First-principles data

HSE06 with spin–orbit coupling gives holes in hexagonal GaS a (PF/τ)_max (900 K) of 30 ×10¹⁰ W/(m K² s).
HSE06 with spin–orbit coupling gives holes in PtO [P42/mmc] a (PF/τ)_max (300 K) of 10 ×10¹⁰ W/(m K² s), a (PF/τ)_max (600 K) of 42 ×10¹⁰ W/(m K² s) and a (PF/τ)_max (900 K) of 87 ×10¹⁰ W/(m K² s).
r2SCAN with spin–orbit coupling predicts that holes in BiAsSe3 [P2_1/m] (remark: The undoped crystal's own electrons and holes change the coefficient by 10 μV/K or more up to 10¹⁸ per cm³ at 300 K, up to 10¹⁹ at 600 K and up to 10²⁰ at 900 K, and the second set's often at heavier doping and lower temperature too. Those values hang on the gap, and on giving electrons and holes the same relaxation time. r2SCAN usually makes a gap too narrow. HSE06 gives these bands a gap of 0.30 eV) has a (PF/τ)_max (300 K) of 8.7 ×10¹⁰ W/(m K² s) and a (PF/τ)_max (600 K) of 22 ×10¹⁰ W/(m K² s).
HSE06 with spin–orbit coupling gives holes in α-KNO3 [Pnma] (remark: The holes are so heavy that they may hop rather than move in bands, which the calculation assumes) a (PF/τ)_max (600 K) of 17 ×10¹⁰ W/(m K² s).
r2SCAN with spin–orbit coupling gives holes in C18H24CdN10O6 [P-1] (remark: The holes are so heavy that they may hop rather than move in bands, which the calculation assumes) a (PF/τ)_max (600 K) of 3.8 ×10¹⁰ W/(m K² s) and a (PF/τ)_max (900 K) of 3.8 ×10¹⁰ W/(m K² s).
HSE06 with spin–orbit coupling gives electrons in Mo3Te2Se2S2 [P3m1] a (PF/τ)_max (300 K) of 0.73 ×10¹⁰ W/(m K² s), a (PF/τ)_max (600 K) of 1.9 ×10¹⁰ W/(m K² s) and a (PF/τ)_max (900 K) of 2.5 ×10¹⁰ W/(m K² s).
r2SCAN with spin–orbit coupling gives electrons in Mg4CdTe5 [P3m1] a (PF/τ)_max (300 K) of 1.5 ×10¹⁰ W/(m K² s) and a (PF/τ)_max (600 K) of 3.7 ×10¹⁰ W/(m K² s).
r2SCAN with spin–orbit coupling predicts that holes in 8H-SiC has a (PF/τ)_max (600 K) of 34 ×10¹⁰ W/(m K² s) and a (PF/τ)_max (900 K) of 60 ×10¹⁰ W/(m K² s).
r2SCAN with spin–orbit coupling predicts that holes in ZrTi2N4 [Cmcm] (remark: The undoped crystal's own electrons and holes change the coefficient by 10 μV/K or more up to 10²¹ per cm³ at 300 K, up to 10²¹ at 600 K and up to 10²¹ at 900 K, and the second set's often at heavier doping and lower temperature too. Those values hang on the overlap, and on giving electrons and holes the same relaxation time. r2SCAN can close a real gap. HSE06 gives these bands no gap) has a (PF/τ)_max (300 K) of 0.72 ×10¹⁰ W/(m K² s).
HSE06 with spin–orbit coupling gives electrons in Cu3VTe3S [R3m] a (PF/τ)_max (300 K) of 27 ×10¹⁰ W/(m K² s), a (PF/τ)_max (600 K) of 43 ×10¹⁰ W/(m K² s) and a (PF/τ)_max (900 K) of 50 ×10¹⁰ W/(m K² s).
HSE06 predicts that electrons in Ca4Ti3O10 [Pbca] has a (PF/τ)_max (300 K) of 9.9 ×10¹⁰ W/(m K² s), a (PF/τ)_max (600 K) of 22 ×10¹⁰ W/(m K² s) and a (PF/τ)_max (900 K) of 39 ×10¹⁰ W/(m K² s).
r2SCAN with spin–orbit coupling gives holes in CuAuTeSe3 [P21/m] (remark: The undoped crystal's own electrons and holes change the coefficient by 10 μV/K or more up to 10¹⁹ per cm³ at 300 K, up to 10²⁰ at 600 K and up to 10²⁰ at 900 K, and the second set's often at heavier doping and lower temperature too. Those values, of which some even have their sign reversed, hang on the gap, and on giving electrons and holes the same relaxation time. r2SCAN usually makes a gap too narrow. HSE06 gives these bands a gap of 0.37 eV) a (PF/τ)_max (600 K) of 18 ×10¹⁰ W/(m K² s) and a (PF/τ)_max (900 K) of 30 ×10¹⁰ W/(m K² s).
r2SCAN with spin–orbit coupling predicts that electrons in BiSb3Te6 [Cm] (remark: The undoped crystal's own electrons and holes change the coefficient by 10 μV/K or more up to 10¹⁸ per cm³ at 300 K, up to 10¹⁹ at 600 K and up to 10²⁰ at 900 K, and the second set's often at heavier doping and lower temperature too. Those values, of which some even have their sign reversed, hang on the gap, and on giving electrons and holes the same relaxation time. r2SCAN usually makes a gap too narrow. HSE06 gives these bands a gap of 0.12 eV) has a (PF/τ)_max (600 K) of 21 ×10¹⁰ W/(m K² s) and a (PF/τ)_max (900 K) of 37 ×10¹⁰ W/(m K² s).
HSE06 with spin–orbit coupling gives electrons in Sr4V2O9 [P-3c1] (remark: The electrons are so heavy that they may hop rather than move in bands, which the calculation assumes) a (PF/τ)_max (300 K) of 6.7 ×10¹⁰ W/(m K² s), a (PF/τ)_max (600 K) of 6.8 ×10¹⁰ W/(m K² s) and a (PF/τ)_max (900 K) of 6.8 ×10¹⁰ W/(m K² s).
r2SCAN with spin–orbit coupling gives electrons in Ba2Ca2Bi2Se [I4/mmm] (remark: The undoped crystal's own electrons and holes change the coefficient by 10 μV/K or more up to 10¹⁸ per cm³ at 600 K and up to 10¹⁹ at 900 K, and the second set's often at heavier doping and lower temperature too. Those values hang on the gap, and on giving electrons and holes the same relaxation time. r2SCAN usually makes a gap too narrow. HSE06 gives these bands a gap of 0.45 eV) a (PF/τ)_max (600 K, abs(S) ≥ 100 μV/K) of 7.2 ×10¹⁰ W/(m K² s).
r2SCAN with spin–orbit coupling predicts that holes in CuAuSe4 [P2_1/m] (remark: The undoped crystal's own electrons and holes change the coefficient by 10 μV/K or more up to 10¹⁹ per cm³ at 300 K, up to 10²⁰ at 600 K and up to 10²⁰ at 900 K, and the second set's often at heavier doping and lower temperature too. Those values, of which some even have their sign reversed, hang on the gap, and on giving electrons and holes the same relaxation time. r2SCAN usually makes a gap too narrow. HSE06 gives these bands a gap of 0.52 eV) has a (PF/τ)_max (900 K) of 31 ×10¹⁰ W/(m K² s).
r2SCAN with spin–orbit coupling predicts that holes in Sr3P4O13 [P-1] (remark: The holes are so heavy that they may hop rather than move in bands, which the calculation assumes) has a (PF/τ)_max (300 K) of 5.7 ×10¹⁰ W/(m K² s), a (PF/τ)_max (600 K) of 5.0 ×10¹⁰ W/(m K² s) and a (PF/τ)_max (900 K) of 4.5 ×10¹⁰ W/(m K² s).
r2SCAN with spin–orbit coupling gives electrons in InS [P6_3/mmc] a (PF/τ)_max (600 K) of 13 ×10¹⁰ W/(m K² s) and a (PF/τ)_max (900 K) of 30 ×10¹⁰ W/(m K² s).
HSE06 with spin–orbit coupling gives holes in ZnRe2O8 [P-3m1] a (PF/τ)_max (300 K) of 24 ×10¹⁰ W/(m K² s), a (PF/τ)_max (600 K) of 29 ×10¹⁰ W/(m K² s) and a (PF/τ)_max (900 K) of 29 ×10¹⁰ W/(m K² s).
r2SCAN with spin–orbit coupling gives holes in CaB12H12 [C2/c] (remark: The holes are so heavy that they may hop rather than move in bands, which the calculation assumes) a (PF/τ)_max (300 K) of 9.8 ×10¹⁰ W/(m K² s), a (PF/τ)_max (600 K) of 13 ×10¹⁰ W/(m K² s) and a (PF/τ)_max (900 K) of 13 ×10¹⁰ W/(m K² s).
HSE06 with spin–orbit coupling predicts that electrons in BaCa6V4O17 [R-3m] (remark: The electrons are so heavy that they may hop rather than move in bands, which the calculation assumes) has a (PF/τ)_max (300 K) of 3.9 ×10¹⁰ W/(m K² s), a (PF/τ)_max (600 K) of 2.7 ×10¹⁰ W/(m K² s) and a (PF/τ)_max (900 K) of 2.2 ×10¹⁰ W/(m K² s).
HSE06 with spin–orbit coupling predicts that holes in fibrous red P [P-1] has a (PF/τ)_max (600 K) of 19 ×10¹⁰ W/(m K² s) and a (PF/τ)_max (900 K) of 25 ×10¹⁰ W/(m K² s).
HSE06 with spin–orbit coupling predicts that electrons in Mg2TiO4 [P4122] has a (PF/τ)_max (900 K) of 18 ×10¹⁰ W/(m K² s).
HSE06 with spin–orbit coupling gives electrons in Ba5Bi2OTe [P4/mmm] a (PF/τ)_max (300 K) of 6.6 ×10¹⁰ W/(m K² s), a (PF/τ)_max (600 K) of 20 ×10¹⁰ W/(m K² s) and a (PF/τ)_max (900 K) of 36 ×10¹⁰ W/(m K² s).
HSE06 with spin–orbit coupling gives holes in CuAlHfS4 [Imma] a (PF/τ)_max (300 K) of 14 ×10¹⁰ W/(m K² s), a (PF/τ)_max (600 K) of 37 ×10¹⁰ W/(m K² s) and a (PF/τ)_max (900 K) of 58 ×10¹⁰ W/(m K² s).
r2SCAN with spin–orbit coupling predicts that holes in Cd4SiS6 [Cc] has a (PF/τ)_max (300 K, abs(S) ≥ 100 μV/K) of 11 ×10¹⁰ W/(m K² s).
HSE06 with spin–orbit coupling gives holes in Cu2ZnO4 [I41/amd] a (PF/τ)_max (300 K) of 37 ×10¹⁰ W/(m K² s), a (PF/τ)_max (600 K) of 49 ×10¹⁰ W/(m K² s) and a (PF/τ)_max (900 K) of 54 ×10¹⁰ W/(m K² s).
HSE06 with spin–orbit coupling predicts that electrons in Ba2YInTe5 [Cmc2_1] has a (PF/τ)_max (300 K, abs(S) ≥ 100 μV/K) of 3.8 ×10¹⁰ W/(m K² s).
r2SCAN with spin–orbit coupling predicts that electrons in La4SiO8 [Pnma] (remark: The electrons are so heavy that they may hop rather than move in bands, which the calculation assumes) has a (PF/τ)_max (300 K) of 9.5 ×10¹⁰ W/(m K² s), a (PF/τ)_max (600 K) of 15 ×10¹⁰ W/(m K² s) and a (PF/τ)_max (900 K) of 16 ×10¹⁰ W/(m K² s).
r2SCAN with spin–orbit coupling predicts that electrons in Sc4Zr3O12 [P1] has a (PF/τ)_max (600 K) of 7.2 ×10¹⁰ W/(m K² s) and a (PF/τ)_max (900 K) of 8.5 ×10¹⁰ W/(m K² s).
HSE06 with spin–orbit coupling gives electrons in TaMnFeGe [F-43m] a (PF/τ)_max (300 K) of 6.9 ×10¹⁰ W/(m K² s), a (PF/τ)_max (600 K) of 18 ×10¹⁰ W/(m K² s) and a (PF/τ)_max (900 K) of 30 ×10¹⁰ W/(m K² s).
r2SCAN with spin–orbit coupling gives electrons in Ba2TeSe3 [Immm] (remark: The undoped crystal's own electrons and holes change the coefficient by 10 μV/K or more up to 10²⁰ per cm³ at 300 K, up to 10²¹ at 600 K and up to 10²¹ at 900 K, and the second set's often at heavier doping and lower temperature too. Those values, of which some even have their sign reversed, hang on the overlap, and on giving electrons and holes the same relaxation time. r2SCAN can close a real gap. HSE06 gives these bands no gap) a (PF/τ)_max (900 K) of 0.29 ×10¹⁰ W/(m K² s).